| formula | symmetry | system | theory | remark | PAW-sphere p spin population of the atom [electrons] |
|---|---|---|---|---|---|
| α-Al2O3 | R-3c | Ca on Al's site, charge +2, spin 3/2, about C3 symmetry, nucleus: O with 4 Al at 1.88 to 2.13 Å and 1 O at 2.14 Å, with the most spin, mean of 3 alike | HSE06 hybrid DFT | the ground state is unsure | 0.403 |
| o-HfO<sub>2</sub> | Pca2<sub>1</sub> | Si incorporated on the Hf sublattice paired with F incorporated on the O sublattice, charge 0, spin 1/2, on the O site with 3 Hf at a mean 2.10 Å, about C1 symmetry, nucleus: O with 3 Hf at 2.09 to 2.16 Å, 2.51 Å from the atom with the most spin | HSE06 hybrid DFT | this charge is never the stable one; the electron may be partly the host's own | 0.022 |